Calculated properties

HSE06@PBE predicts that Pb2BiNbO6 (Pmm2) (at 6 GPa) has a calculated smallest direct gap of 1.879 eV. WC predicts that a sheet of ZrVAs2Cl2 has a density of states within about 0.2 eV of the Fermi level of 0.665 states/eV per atom. MACE-MPA-0 (machine-learned potential) predicts that cubic CaY intermetallic (Pm-3m) has a bulk modulus of 28 GPa. PET-OMat-S+D3(BJ) (machine-learned potential) predicts that In5GaP6 (P3m1) (-0.75% uniaxial strain along [0001]) has a volume of 24.6 Å³/atom. DFT (PBEsol) predicts that Si2GeSn (P-4m2) has a lattice constant a of 4.075 Å, a lattice constant c of 5.782 Å, a density of 4.281 g/cm³, a mean distance to the nearest neighbour of 2.468 Å, a shortest distance from Si to its first shell of neighbours of 2.437 Å and a longest distance from Si to its first shell of neighbours of 2.562 Å. In the lab, unstrained La2O3 (P-3m1) shows a density of 6.51 g/cm³ (theoretical full density). DFT (PBEsol) predicts that La2O3 (P6/mmm) (-2% biaxial strain in the (0001) plane) has a lattice constant a of 6.173 Å, a lattice constant c of 3.278 Å, a density of 5.000 g/cm³, a mean distance to the nearest neighbour of 2.421 Å, a shortest distance from O to its first shell of neighbours of 2.421 Å and a longest distance from O to its first shell of neighbours of 2.421 Å. Experimentally, unstrained SiSe2 (phase not stated) has a band gap of 2.4 eV. HSE06@PBE predicts that monoclinic silicon diselenide (C2) (+2% biaxial strain in the (001) plane) has a calculated band gap of 2.21 eV. DFT-LDA predicts that orthorhombic tantalum pentoxide (Cmmm) (+1% uniaxial strain along [010]) (remark: without LO-TO splitting) has a highest zone-center phonon frequency of 875 cm-1. DFT (PBEsol) predicts that tetragonal niobium sulfide Nb2S5 (I4/mmm) (at 6 GPa) has a density of 3.376 g/cm³, a mean distance to the nearest neighbour of 2.256 Å, a shortest distance from S to its first shell of neighbours of 2.155 Å, a longest distance from S to its first shell of neighbours of 2.331 Å and a change in volume of -27.59 %. PET-OMat-S (machine-learned potential) gives tetragonal TiRuNiAl intermetallic (P4mm) a bulk modulus of 178 GPa. PET-MAD-S 1.6 (machine-learned potential) gives a 2D sheet of bismuth telluride a mean in-plane Young's modulus of the sheet of 42.06 N/m. PW91 gives rhombohedral silver tantalum niobium oxide Ag2TaNbO6 (R3) a formation energy of -2.03 eV/atom. DFT-LDA gives trigonal InAl5N5P (P3m1) a volume of 12.3 Å³/atom. DFT-LDA predicts that Cr3Si (Pm-3n) has a density of states at the Fermi level of 0.675 states/eV per atom. DFT (PBE) gives Li8ZrO6 (R-3) a hole mass (harmonic mean over directions) of 1.302 m_e. r²SCAN+rVV10 predicts that monoclinic Y2SnSiO7 (Cm) has a formation energy of -3.12 eV/atom.